First-principles data

Compound; Symmetry; System; Method; Density of states within about 0.4 eV of the Fermi energy [states/eV per atom]
YPd5Te; P4/mmm; -; r2SCAN; 0.348
lanthanum rhodium boride La₂Rh₅B₄; Fmmm, #69; Au atom occupying a Rh lattice site (Au_Rh) (site 1 of 3), 1/15 substitution; PBEsol; 0.404